{"compound": "24R-SiC", "space_group": "R3m", "system": "+1.6% biaxial strain in the (10-10) plane", "method": "DFT-PBE", "lattice strain perpendicular to the (10-10) planes [%]": -0.490}
{"compound": "PbSn", "space_group": "R-3m, no. 166", "system": "biaxial ε∥ = -3%, (10-10) plane", "method": "DFT-PBE", "lattice strain perpendicular to the (10-10) planes [%]": 5.240}
{"compound": "Ge9Si", "space_group": "R3m, no. 160", "system": "biaxial ε∥ = +1.5%, (10-10) plane", "method": "DFT-PBE", "lattice strain perpendicular to the (10-10) planes [%]": -0.697}
{"compound": "ZnGeN2", "space_group": "R-3m, no. 166", "system": "biaxial ε∥ = +1.5%, (10-10) plane", "method": "DFT-PBEsol", "lattice strain perpendicular to the (10-10) planes [%]": -0.825}
{"compound": "YSc4N5", "space_group": "R-3m, no. 166", "system": "biaxial ε∥ = +0.8%, (10-10) plane", "method": "DFT-PBEsol", "lattice strain perpendicular to the (10-10) planes [%]": -0.390}
{"compound": "Cs2CdSe2O6", "space_group": "R-3m, no. 166", "system": "biaxial ε∥ = -1.5%, (10-10) plane", "method": "DFT (LDA)", "lattice strain perpendicular to the (10-10) planes [%]": 1.213}
{"compound": "Nb2CN", "space_group": "R-3m, no. 166", "system": "biaxial ε∥ = +1%, (10-10) plane", "method": "DFT-PBEsol", "lattice strain perpendicular to the (10-10) planes [%]": -0.641}
{"compound": "FePtPdNi", "space_group": "R3m, no. 160", "system": "biaxial ε∥ = +1%, (10-10) plane", "method": "DFT-PBEsol", "lattice strain perpendicular to the (10-10) planes [%]": -0.827}